First-principles data

r2SCAN gives Fe2Ir4Cu3 (No. 12) a net magnetic moment of 0.76 μB per atom.
optB88-vdW gives VS3 (No. 2) (+4.5% shear deformation between [100] and [010]) a net magnetic moment of 0.00 μB per atom.
PBEsol predicts that Ru3AgCo3 (R3m) has a net magnetic moment of 0.51 μB per atom.
PBEsol gives Cd3Y4Fe2 (No. 10) (AFM, alternating (010) planes) a net magnetic moment of 0.00 μB per atom.
HISS gives Fe6AlGe (P-6m2) (spins alternating (0001) planes) a net magnetic moment of 0.07 μB per atom.
SCAN predicts that TlMnBr3 (No. 221) has a net magnetic moment of 0.00 μB per atom.
PBEsol predicts that Ag7Ni2Sn3 (P3m1) has a net magnetic moment of 0.02 μB per atom.
LDA predicts that FePt2Zn (No. 47) (spin spiral with a rotation angle of 120°) has a net magnetic moment of 0.00 μB per atom.